First-principles data

According to DFT-r2SCAN, near-interfacial V_O defect with one S atom added, a-SiO<sub>2</sub> on a-InGaZnO<sub>4</sub>, model #2 (0.4 Å from interface 1 on the amorphous SiO<sub>2</sub> side) (remark: one site in one model; includes a wider rearrangement of the stack; the defect moves or rebonds away from this site; not checked against measurements) has a detachment energy of sulfur as a free atom, with the charge state staying at +2 of 3.45 eV and a dissociation energy for release of a free S atom, E<sub>F</sub> = E<sub>VBM</sub> of a-InGaZnO<sub>4</sub> of 3.45 eV.